At the HSE06 on r2SCAN+rVV10 geometries level, a free-standing ZrO2 slab (parent phase: monoclinic P21/c, orientation: (001), cation layers: 6) (bare slab subjected to a biaxial strain of +1.5%) (remark: not checked against measurements) shows a surface energy (mean of both faces, relative to the equally strained crystal) of 1.5 J/m2, an energy relative to the bulk monoclinic (P21/c) phase without strain of 457.7 meV per cation, an energy of the equally strained crystal that it was cut from relative to the bulk monoclinic (P21/c) phase without strain of 25.3 meV per cation and a magnitude of the difference between its faces' vacuum levels of 0.00 eV.